{"formula": "Cd5 Mg1", "sg": "No. 189", "xc": "DFT-r2SCAN", "formation enthalpy [eV atom⁻¹]": 0.0}
{"formula": "C2 Si1 Zr4", "sg": "No. 194", "xc": "DFT-r2SCAN", "crystal density [g/cm³]": 5.92, "energy relative to the most stable decomposition products [meV/atom]": 179, "E_coh [eV atom⁻¹]": 6.86, "DOS(EF) [per eV per atom]": 0.43}
{"formula": "Hf5 Sn3", "sg": "No. 193", "xc": "DFT-r2SCAN", "rigidity modulus [GPa]": 54, "Young's modulus [GPa]": 141}
{"formula": "FeCo8", "sg": "I4/mmm", "case": "(301) surface", "xc": "DFT-r2SCAN", "O adsorption energy (r2SCAN) [eV]": -0.564}
{"formula": "rock-salt PbTe", "sg": "Fm-3m", "xc": "vdW-DF-cx", "formation enthalpy [eV atom⁻¹]": -0.4, "experiment": "formation enthalpy -70.71 kJ/mol"}
{"formula": "Mo1 Nb4 Se10", "sg": "No. 160", "xc": "DFT-r2SCAN", "rigidity modulus [GPa]": 20, "Young's modulus [GPa]": 51}
{"formula": "Ba1 Sn2 Zn2(103) surface", "sg": "No. 139", "xc": "DFT-r2SCAN", "remark": "on (103), C next to Ba and Sn, H to Sn", "E_ads(dissociated CH4, adjacent fragments, r2SCAN) [eV]": 1.15}
{"formula": "In1 Sb1 Te3", "sg": "No. 11", "xc": "r²SCANh", "theoretical Eg [eV]": 0.2}